Mg6In2Ga [#189], neutral C at an interstitial site (C_i), 27-site supercell, all Δμ = 0 relative to the elemental phases
functional: PET-OMAD-S (machine-learned potential)
formation energy: 1.86 eV

Mo2Cr [#164]
functional: LDA
remark: doubtful: it includes the strain energy of another functional's geometry
E_f: 0.11 eV/atom

Fr2NaFeCl6 [#225], Mg-on-Fe substitution (Mg_Fe), 1 of 4 replaced
functional: HSE06
calculated widest gap in the density of states around E_F: 2.990 eV
calculated energy of the lowest unoccupied state relative to the highest occupied state: 0.000 eV
total spin magnetic moment of the cell: 16 μB
largest on-site spin moment: 4.184 μB

CsIBr2 [#166]
functional: r2SCAN+SOC
m_e*: 0.91 m₀

Au2Cu3 [#166], (0001)-oriented surface, 3.6-Å-thick slab
functional: HSE12
remark: doubtful: the k-mesh, or the interpolation on it, may be too coarse
density of states within about 0.2 eV of the Fermi energy: 0.389 states/eV per atom

GaCl3, two-dimensional crystal
functional: HSE06
remark: doubtful: two programs disagree under PBEsol
electron affinity: 3.41 eV

Mn4AlSnC2 [#187], (11-20)-oriented surface, 4.4-Å-thick slab
functional: PBEsol
remark: not the ground state
surface energy per unit area: 2.05 J m-2

NbMoS3Se [#1]
functional: r2SCAN+D3(BJ)
cell volume per atom: 19.1 Å3/atom

ZnSiO3 [#160], (11-20)-oriented surface, 11.0-Å-thick slab
functional: PBEsol+D3(BJ)
electron affinity: 3.98 eV

InAl3P4 [#8], neutral In vacancy (V_In), supercell of 48 atoms
functional: r2SCAN
remark: doubtful: the moment doesn't fit the electron count, so bands are partly filled on this k-mesh
total spin magnetic moment of the cell: 2 μB
largest on-site spin moment: 0.426 μB

InGaSe3 [Cmc21], sheet, 2 layers
functional: HSE06+D3(BJ)
electron affinity: 4.68 eV

Rb2CrCl4 [#139], (001)-oriented surface, 7.9-Å-thick slab
functional: r2SCAN
vacuum work function: 2.65 eV

BaPdAlSi2 [I-4m2], (100) surface, 6.4 Å film
functional: r2SCAN
density of states within about 0.2 eV of the Fermi energy: 0.517 states/eV per atom

RuRh2Pd [#123], (110)-oriented surface, 5.7-Å-thick slab
functional: r2SCAN+SOC
vacuum work function: 4.92 eV

In2MnZr2S6 [C2/m], (010) surface, 16.3 Å film
functional: HISS
remark: not the ground state
largest on-site spin moment: 4.585 μB

Hf2ZrN2 [R3m], (11-20) surface, 6.4 Å film
functional: HSE06
density of states within about 0.2 eV of the Fermi energy: 0.596 states/eV per atom

LiBi3O4At2 [#38], (110)-oriented surface, 7.9-Å-thick slab
functional: HISS
ionization potential (IP): 4.99 eV

1T-SiTe2 [#164], Re-on-Si substitution (Re_Si), 25% Re substitution
functional: HSE06
density of states within about 0.4 eV of the Fermi energy: 0.535 states/eV per atom

Pd3NiSe4 [#84], Sb-on-Pd substitution (Sb_Pd) (site 1 of 2), 1 of 12 replaced
functional: HSE06
density of states within about 0.4 eV of the Fermi energy: 0.167 states/eV per atom

ZrNb3C3 [#160], neutral Nb vacancy (V_Nb) (site 3 of 3), supercell of 28 atoms
functional: HSE12
density of states within about 0.4 eV of the Fermi energy: 0.366 states/eV per atom

SrLa5In4 [P4/mmm], (110) surface, 5.5 Å film
functional: PBEsol
vacuum work function: 2.98 eV

MoSSe, two-dimensional crystal
functional: GFN1-xTB (tight binding)
calculated widest gap in the density of states around E_F: 1.234 eV
calculated energy of the lowest unoccupied state relative to the highest occupied state: 1.234 eV

PdNiIn2 [Fm-3m]
functional: MACE-MPA-0 (machine-learned potential)
longitudinal sound speed in the polycrystalline material: 3.957 km/s
shear sound speed (polycrystalline): 1.674 km/s
Debye temperature derived from elastic moduli: 219.9 K

NdCo2B2 [#139]
functional: rMS-RPBEl
magnetic moment per atom: 0.64 Bohr magnetons per atom
experiment: saturation moment per atom 0.252 μB

Sc2AuGa3 [P3m1], (11-20) surface, 8.6 Å film
functional: AM05
density of states within about 0.2 eV of the Fermi energy: 0.668 states/eV per atom

BiSbOS2 [#36]
functional: GW (G0W0@r2SCAN)
photon energy at which the absorption coefficient reaches 10 μm⁻¹: 2.561 eV
589 nm reflectivity: 31.95 %
optical constant n at 589 nm: 3.595
absorption index k at 589 nm: 0.134
optical constant n at 193 nm: 1.497
absorption index k at 193 nm: 2.257

PtAuAgZn [#99], (110)-oriented surface, 8.1-Å-thick slab
functional: OFR2
vacuum work function: 4.68 eV

Ba2SrS3 [P-3m1], (10-10) surface, 15.2 Å film
functional: SCAN
calculated lowest direct bandgap: 1.908 eV

Mg2Ac4Ni2O11N [Pm], far pair
functional: r2SCAN+rVV10
total spin magnetic moment of the cell: 2 μB
largest on-site spin moment: 0.628 μB

Mo4Se5Te3 [#1], I-on-Te substitution (I_Te) (site 1 of 3), 1 of 6 replaced
functional: TASK
calculated widest gap in the density of states around E_F: 0.663 eV
calculated energy of the lowest unoccupied state relative to the highest occupied state: 0.000 eV

Rb4AuI2Cl [#10], neutral I-on-Cl antisite defect (I_Cl), supercell of 32 atoms
functional: MS-B86bl
calculated widest gap in the density of states around E_F: 3.786 eV
calculated energy of the lowest unoccupied state relative to the highest occupied state: 3.786 eV

infinite-layer SrCuO2 [P4/mmm]
functional: r2SCAN
second-order elastic constant C33: 179.9 GPa
second-order elastic constant C44: 56.01 GPa
Poisson's ratio (Hill): 0.252
longitudinal sound speed in the polycrystalline material: 6.206 km/s
shear sound speed (polycrystalline): 3.572 km/s
Debye temperature derived from elastic moduli: 499.3 K